DFT results

HSE06 (relaxed in HSE06) predicts that missing oxygen atom in amorphous In-Ga-Zn oxide with In, Ga and Zn in the atomic ratio 3:1:1 (E$_F$ = E$_{CBM}$, μ = ½E(O$_2$)) (remark: a learned potential made the glass; not checked against measurements) has a standard deviation over samples of the lowest formation energy plus long-range migration barrier (charge +2) of 0.31 eV.
HISS predicts that amorphous Ga$_2$O$_3$ with an O vacancy (E$_F$ = E$_{CBM}$, μ = ½E(O$_2$)) (remark: a learned potential made the glass; not checked against measurements) has a standard deviation over samples of the lowest formation energy plus long-range migration barrier (charge +2) of 0.34 eV.
HSE06 predicts that H interstitial in amorphous In-Ga-Mg-O (In:Ga:Mg = 1:1:1) (E$_F$ = E$_{CBM}$, μ = ½E(H$_2$)) (remark: a learned potential made the glass; the activation energy is too high, to judge by measurements on In-Ga-Zn oxides) has a standard deviation over samples of the lowest formation energy plus long-range migration barrier (charge +1) of 0.10 eV.
HSE06 gives H interstitial in amorphous InGaZnO$_4$ (cooling rate 270 K/ps) (E$_F$ = E$_{CBM}$, μ = ½E(H$_2$)) (remark: a learned potential made the glass; the activation energy is too high, to judge by measurements) a standard deviation over samples of the lowest formation energy plus long-range migration barrier (charge +1) of 0.17 eV.
HISS predicts that an O vacancy in amorphous In-Zn oxide (In:Zn = 5:1) (Fermi level at the conduction band minimum, against ½O2) (remark: a learned potential made the glass; not checked against measurements) has a standard deviation over samples of the lowest formation energy plus long-range migration barrier (charge +2) of 0.23 eV.
HISS predicts that interstitial H in amorphous In-Ga-Zn oxide (In:Ga:Zn = 1:3:2) (Fermi level at the conduction band minimum, against ½H2) (remark: a learned potential made the glass; the activation energy is too high, to judge by measurements) has a standard deviation over samples of the lowest formation energy plus long-range migration barrier (charge +1) of 0.04 eV.